ferroelectric orthorhombic HfO<sub>2</sub> by GW (G0W0@PBE) → calculated E<sub>gap</sub> 5.94 eV; vs expt.: HfO2 (phase not stated): band gap = 6.0 eV
ordered W<sub>0.5</sub>Mo<sub>0.5</sub>Ru<sub>3</sub> (P-6m2, no. 187), (11-20) plane strained biaxially by -4.5% by DFT-PBE → calculated E<sub>gap</sub> 0.00 eV